## monoclinic ZrO2 (P21/c), Cl on O's site next to Ta on Zr's site, charge 0, spin 1, on the O site with 3 Zr at a mean 2.09 Å, about C1 symmetry, nucleus: Zr with 6 O at 2.03 to 2.26 Å and 1 Cl at 2.61 Å, 3.63 Å from the atom with the most spin
PBEsol on HSE06 geometries results
remark: hardly checked against measurements for such a metal; the isotropic part is numerically unsure by about 3 MHz; the isotropic part lacks core polarization
isotropic hyperfine parameter a for zirconium-91: -5.89 MHz

## HfZrO4 (Pc), Al on Zr's site next to La on Hf's site, polar orthorhombic phase, Hf and Zr in alternate (001) planes, charge -1, spin 1/2, about C1 symmetry, nucleus: Zr with 7 O at 2.02 to 2.36 Å, 3.66 Å from the atom with the most spin
r2SCAN on HSE06 geometries results
remark: this charge is never the stable one; the isotropic part is numerically unsure by about 3 MHz; the isotropic part lacks core polarization; in a test radical the isotropic part was over 25% off the all-electron value
isotropic hyperfine parameter a for zirconium-91: 2.33 MHz